Calculations on the reaction O-H* + Ge2H6 → O-GeH3* + GeH4 on amorphous Si2N2O with surface coverages of 1.7 nm⁻² for NH2, 3.4 nm⁻² for OH and 3.4 nm⁻² for NH (1.18 nm² supercell) with HSE06-D3(BJ)//r2SCAN+rVV10 (remark: r2SCAN+rVV10 missed its lab check on barriers; a lower path may exist; its edge-sharing tetrahedra may be unusually reactive; one patch of a glass that a learned potential made; the saddle may be that of another motion; the slab has a lower form) yield an activation barrier (from the adsorbed state) of 1.79 eV and a transition-state energy (relative to the separated reactants) of 1.18 eV.
Calculations on rutile-type TiO2 with 1 substitutional Bi on the Ti sublattice and 1 interstitial H per 8-formula-unit cell (stress-free P1 cell, most stable atomic arrangement found, axes from the ideal rutile unit cell (a ≤ b)) with DFT (PBEsol) (remark: not checked against measurements; undoped rutile TiO2 comes out much too soft; includes local shifts around the defects) yield a mean polar displacement of Ti along a of 0.090 Å, a mean polar displacement of Ti along b of 0.062 Å and a mean polar displacement of Ti along c of 0.005 Å.
With rev-vdW-DF2, we obtain for Al(CH3)2Br* → Al(CH3)2* + Br* on Mo(110) (remark: this method missed its lab check; an earlier saddle may be higher; a reactant or product has no intact minimum) an energy of the transition state relative to the gas-phase reactant of -2.43 eV.
With PBE0-D3(BJ)/SMD//B3LYP-D4, we obtain for the oxidation of SiH2(GeH3)-GeH3 (cluster representation of SiGe) at its Si–Ge bond by the aqueous H2O2/H3O⁺ system (3 extra explicit H2O, preassociated etchant at 1 mol/L, concerted oxidation) (remark: this method missed its lab check; ωB97M-V's barriers for Ge and SiGe are far above those from measured etch rates) a Gibbs energy barrier at 25 °C (largest rise from the reactants or any minimum reached first) of 121.4 kJ/mol and a log10 of the Eyring rate per bond in s⁻¹ (25 °C, 1 mol/L of preassociated etchant) of -8.5.
With ωB97M-V/C-PCM//B3LYP-D4, we obtain for the aqueous cleavage of the Si-N bond of Si(NH2)3-NHBH2 (a cluster model of SiBN) by acid hydrolysis with H3O⁺ (3 further explicit waters, etchant at 1 mol/L, associative path) (remark: this method missed its lab check) a Gibbs energy of the third intermediate relative to the separated reactants (adduct, 25 °C) of -106.0 kJ/mol, a Gibbs energy of the fourth transition state relative to the separated reactants (Si-N breaks and 3 H transfers, 25 °C) of 32.2 kJ/mol and a Gibbs energy of the product complex relative to the separated reactants (25 °C) of -126.5 kJ/mol.
With r2SCAN+rVV10, we obtain for a free-standing cubic (P-43m) HfO2(111) slab with 5 cation layers (unpassivated, symmetry enforced) (remark: not checked against measurements; keeps its phase only while its symmetry is held) a mean bond length of O bound to 3 cations (at the face with the lower vacuum level) of 2.21 Å, a mean Bader charge of O bound to 3 cations (at the face with the lower vacuum level) of -1.35 e, a mean bond length of O bound to 4 cations (at the face with the lower vacuum level) of 2.18 Å and a mean Bader charge of O bound to 4 cations (at the face with the lower vacuum level) of -1.34 e.
With PBE0-D3(BJ), we obtain for the gas-phase reaction SiH2Me2 + NH3 → SiHMe2(NH2) + H2 a reaction enthalpy at 298 K of -38.0 kJ/mol and a reaction entropy at 298 K and 1 bar of -21 J/(mol K).
Calculations on the reaction SiCl4(g) → SiCl3* + Cl* (dissociative adsorption) at two neighbouring atoms of a step's edge (bare Si and bare Si) on stepped (000-1) surface of 4H-SiC (bilayer step height), all other surface sites capped by H (2.62 nm² surface cell) with RPBE//r2SCAN+rVV10 (remark: not checked against measurements; a structure isn't fully relaxed; its electronic state is in doubt) yield an adsorption energy before reaction (negative if bound) of 0.19 eV and a reaction energy (from the separated reactants to the product) of -1.81 eV.
Calculations on the reaction N-H* + SiMe2(NMe2)2 → N-SiMe(NMe2)2* + CH4 (first ligand exchange) on β-Si3N4(0001) with 6.0 NH2 and 6.0 NH per nm² (1.50 nm² cell) with HSE06-D3(BJ)//r2SCAN+rVV10 (remark: r2SCAN+rVV10 missed its lab check on barriers) yield an activation barrier (from the adsorbed state) of 2.65 eV, a transition-state energy (relative to the separated reactants) of 2.00 eV, a reverse barrier (from the adsorbed products) of 3.38 eV and an overall barrier (largest rise from any state to a later one, desorption included) of 2.65 eV.
Calculations on an isolated Lu⁰–Hf⁰ atom pair (lowest electronic state found, relative to the separated-atom limit) with scalar-relativistic PBE0 (remark: not checked against measurements) yield an interaction energy (0.4 Å apart) of 9724.3 eV, an interaction energy (0.45 Å apart) of 6732.8 eV, an interaction energy (0.5 Å apart) of 4772.5 eV, an interaction energy (0.6 Å apart) of 2445.9 eV, an interaction energy (0.7 Å apart) of 1308.4 eV and an interaction energy (0.8 Å apart) of 736.7 eV.
With r2SCAN meta-GGA, we obtain for an O atom (bonded to 1 In, 1 Ga and 2 Zn; 3.38 Å from the defect) at interstitial H (charge -1; as a hydroxyl; nearest metals Ga at 2.4 Å, In at 2.6 Å, Ga at 2.7 Å, Ga at 2.9 Å and Zn at 3.1 Å) in a-InGaZnO4 (cooling rate 3 K/ps) (remark: not checked against measurements; a learned potential made the glass; metals trap two of the electrons, and in HSE06 such forms are almost never as stable as charge +1; without the cell's charged background, about 0.2 eV higher per unit of positive charge; with the core hole its sign may differ) an initial-state O 1s binding-energy shift (relative to its element's mean in the defect-free film) of -0.13 eV and an initial-state O 1s binding-energy shift (relative to the same atom without the defect) of -0.46 eV.
With PBEsol ΔSCF on r2SCAN+rVV10 geometries, we obtain for an Al atom (in C2H6Al; bonded to 2 C, and to O of the surface) of the adsorbed product of the step O-SiMe3* + Al2Me6 → O-Al2Me5* + SiMe4 (earlier: SiMe3(NMe2) binds at O-H and loses NMe2 as HNMe2) on (101) surface of α-cristobalite SiO2 with a single-silanol density of 4.9 nm⁻² (coverage 0.61 × 10¹⁴ cm⁻²) (remark: its lab check passed, but had no case like this; its calibration, in a metal, may not carry over; the product may have lower forms) a core-level Al 2p3/2 binding energy (from the vacuum level of the adsorbate-free surface, calibrated to one measured line) of 78.76 eV.
Calculations on the reaction Al(OiPr)* + 2 F* → Al vacancy + AlF2(OiPr)(g) at a top Al atom (originally bonded to 3 O and 3 F) on fluorinated α-Al2O3(0001), with 15.3 F per nm² (1.37 nm² cell) with HSE06-D3(BJ)//r2SCAN+rVV10 (remark: not checked against measurements) yield a desorption energy of the etch product of 4.89 eV.
With r2SCAN on PBEsol geometries, we obtain for Zn on W's site at the 1/2⟨111⟩ screw dislocation in W [Im-3m] (Burgers vector 1/2⟨111⟩, line along ⟨111⟩, one defect per 8.2 Å of line) (remark: this method missed its lab check) a binding energy to the dislocation (positive if they attract) of 0.77 eV.
With rev-vdW-DF2 on r2SCAN+rVV10 geometries, we obtain for Sb adatom on a free-standing 1T-SnS2 monolayer containing a single top-layer S vacancy (remark: the same calculation in r2SCAN+rVV10 missed its lab check) a binding energy (at its deepest site, against the free atom, positive if bound) of 2.33 eV, an energy relative to the free atom (at the transition state for passing through) of -0.39 eV, an energy relative to an adatom on the pristine sheet (at its deepest site) of -0.99 eV and an energy relative to an adatom on the pristine sheet (at the transition state for passing through) of 0.95 eV.
With optB88-vdW//r2SCAN+rVV10, we obtain for the reaction HfCp2Cl2 → Hf(C5H5)2Cl* + Cl* (HfCp2Cl2 = dichlorobis(cyclopentadienyl)hafnium) on clean (111) facet of Cu (0.88 nm² supercell) (remark: r2SCAN+rVV10 missed its lab check on barriers) an activation barrier (from the adsorbed state) of 0.60 eV and a transition-state energy (relative to the separated reactants) of -0.33 eV.
With HSE06 hybrid DFT, we obtain for interstitial hydrogen in amorphous indium zinc oxide (In:Zn = 1:1) (averaged over 3 sites, each with 1 In neighbours) (remark: a learned potential made the glass; not checked against measurements; in r2SCAN it would probably ionise first at some sites; a larger cell would probably lower r2SCAN's barrier at some sites) a lowest single-hop barrier (charge -1, H moves among the metals) of 0.88 eV.
Calculations on the reaction RuO* → Ru* + O* on Ru(10-11) with harmonic transition-state theory on rev-vdW-DF2 (remark: this method missed its lab check on barriers) yield a log10 of the forward rate constant in s⁻¹ (200 °C) of 10.7, a log10 of the forward rate constant in s⁻¹ (300 °C) of 11.2, a log10 of the forward rate constant in s⁻¹ (400 °C) of 11.4 and a log10 of the backward rate constant in s⁻¹ (300 °C, per site at unit coverages) of 8.4.
With ωB97X-D3(BJ), we obtain for gaseous GaCl2(StBu)⁻ (doublet, anion of: (tert-butanethiolato)dichlorogallium) a highest Hirshfeld spin population on one Cl atom of 0.10 and a Hirshfeld spin population on the tert-butanethiolato ligand of 0.17.
With r2SCAN meta-GGA, we obtain for an O atom (bonded to 1 In, 1 Ga and 2 Zn; 3.35 Å from the defect) at an O vacancy holding two H (charge +2; as one H on metal and a hydroxyl; the missing O was bonded to 1 In, 1 Ga and 1 Zn; nearest metals Ga at 1.8 Å, Zn at 2.1 Å, In at 2.1 Å, Ga at 3.0 Å and Zn at 3.6 Å) in amorphous In-Ga-Zn oxide (In:Ga:Zn = 2:1:1) (remark: such values missed their lab check; a learned potential made the glass; includes a lasting rearrangement of the glass) a quadrupole coupling C_Q of ¹⁷O of 1.70 MHz and a field-gradient asymmetry η of 0.65.
With HSE06 hybrid DFT, we obtain for interstitial B in zinc-blende SiGe (an ordered alloy, charge 0, spin 1/2, about Cs symmetry, nucleus: Si with 4 Ge at 2.32 to 2.41 Å, 2.32 Å from the atom with the most spin, mean of 2 alike) (remark: this charge is never the stable one) a net spin on the atom (in its Voronoi cell) of 0.035 electrons, a net s spin on the atom (in its PAW sphere) of 0.003 electrons, a net p spin on the atom (in its PAW sphere) of 0.003 electrons and a net d spin on the atom (in its PAW sphere) of 0.004 electrons.
With r2SCAN-D4//ωB97X-D3(BJ), we obtain for gaseous NiH (name: nickel monohydride) (remark: not checked against measurements; a ground state's spin is unsure) an adiabatic electron affinity of 0.61 eV and an anion vertical detachment energy of 0.69 eV.
Calculations on the reaction SiH2(SiH3)-SiH3 + OH⁻ (Si-Si cleavage, aqueous, Si cluster model) (associative pathway, 3 additional explicit waters, etchant concentration 1 mol/L) with ωB97M-V/SMD//B3LYP-D4 (remark: this method missed its lab check; in ωB97M-V/SMD it lies below a neighboring minimum, so is no barrier from that side) yield a Gibbs energy of the third transition state relative to the separated reactants (H transfer, 25 °C) of 34.3 kJ/mol.
Calculations on the etch step *Al + *NH2 + HI(g) → *Al-I + NH3(g) (HI turning NH2 into NH3) on AlN(0001), with NH2 on three in four of the top Al atoms and NH3 on the rest (1.00 nm² cell) with r2SCAN+rVV10 (remark: not checked against measurements; other bonds change too; the polar slab has an unscreened field) yield a reaction energy (from the separated reactants to the separated products) of 1.67 eV.
With r2SCAN on r2SCAN+rVV10 geometries, we obtain for intact adsorbed pyridine on Si(100)-p(2×2) (clean, buckled dimers) (coverage 0.85 × 10¹⁴ cm⁻²) a shift of the vacuum level by the adsorbate (relative to the adsorbate-free surface) of -1.37 eV.
With ωB97M-V//ωB97X-D3(BJ), we obtain for gaseous MoMe2 (name: dimethylmolybdenum) (remark: not checked against measurements) a vertical ionization energy of 7.38 eV and an adiabatic ionization energy of 7.31 eV.
Calculations on Zr-doped wurtzite GaN with Zr on 12.5% of cation sites and charge-compensating vacancies on 4.17% of cation sites (stress-free, single Ga40Zr6N48 special quasirandom structure, collective polarization reversal through the hexagonal-BN-like intermediate) with HSE06 on r2SCAN+rVV10 geometries (remark: not checked against measurements) yield a switching barrier of 313.1 meV per formula unit.
With HSE06 on r2SCAN geometries, we obtain for the 72 Ga atoms in Ga2O3 with an amorphous structure (pristine, quenched model 4) (remark: such values missed their lab check; a learned potential made the glass) a mean size of the quadrupole coupling C_Q of ⁷¹Ga (over all) of 16.6 MHz, a mean size of the quadrupole coupling C_Q of ⁷¹Ga (over the 34 bonded to 4 O) of 16.6 MHz, a mean size of the quadrupole coupling C_Q of ⁷¹Ga (over the 33 bonded to 5 O) of 16.7 MHz and a mean size of the quadrupole coupling C_Q of ⁷¹Ga (over the 5 bonded to 6 O) of 15.7 MHz.
With r2SCAN ΔSCF on HSE06 geometries, we obtain for an Al atom (bonded to 5 O at 1.79 to 1.93 Å; 5.3 Å into the amorphous Al2O3 from the interface) in a stack of amorphous Al2O3 on amorphous InGaZnO4 (remark: atoms' shifts narrowly missed their lab check; one small model of the interface; the frozen core made Al's shifts 12% off in test molecules) a core-level Al 2p binding-energy shift (relative to the mean line inside the amorphous Al2O3) of 0.00 eV.
Calculations on the reaction Cu(acac)2* → Cu(acac)* + acac* on Al-terminated θ-CuAl2(001) precovered with 10.9 O per nm² (1.83 nm² cell, acac: acetylacetonate) with rev-vdW-DF2 (remark: this method missed its lab check on clean surfaces' barriers; the layer has a lower arrangement that the search missed; the surface itself rearranges; counts from the reactant's rearranged layer; the top may be too high, as its layer is in a higher form than the reactant's; only an estimate, as no saddle converged; it binds differently on the clean surface; the clean surface's cell may differ in width; the clean surface's value is doubtful; further bonds break past the saddle) yield an energy of the transition state less that on the clean surface, both relative to the gas of 0.14 eV.
With r2SCAN-D4//ωB97X-D3(BJ), we obtain for the gas-phase dissociative ionization e⁻ + GaCl2(OSiMe3) → GaCl(OSiMe3) + Cl⁺ + 2 e⁻ (remark: not checked against measurements) a thermochemical threshold energy at 0 K of 17.21 eV.
With DFT (PBEsol), we obtain for indium and niobium co-doped HfO2, antipolar orthorhombic phase (Pbca), at 12.5% and 12.5% of cation sites, respectively (unstressed, disorder represented by a single Hf24In4Nb4O64 quasirandom cell) (remark: not checked against measurements) a shortest edge of the pseudocubic cell of 4.985 Å, a middle edge of the pseudocubic cell of 5.048 Å and a longest edge of the pseudocubic cell of 5.213 Å.